Simulation summary

Q: What does r²SCAN give for an O atom (bonded to 2 In and 1 Zn; 3.59 Å from the defect) at an O vacancy holding one H (charge -1; as H on metal; the missing O was bonded to 1 In, 1 Ga and 1 Zn; nearest metals Zn at 1.6 Å, Ga at 2.0 Å, In at 2.5 Å, Ga at 3.2 Å and Zn at 3.7 Å) in a-InGaZnO$_4$ at a low density of 4.75 g/cm³ (remark: such values missed their lab check; a learned potential made the glass; metals trap two of the electrons, and in HSE06 such forms are almost never as stable as charge +1)?
A: The quadrupole coupling C_Q of ¹⁷O is 5.66 MHz and the field-gradient asymmetry η is 0.78.

Task: estimate the PBE0-D3(BJ)//ωB97X-D3(BJ) result for the gas-phase dissociative electron attachment e⁻ + ZrCl3(StBu) → ZrCl3 + StBu⁻ (remark: not checked against measurements).
Answer: thermochemical threshold energy at 0 K 1.70 eV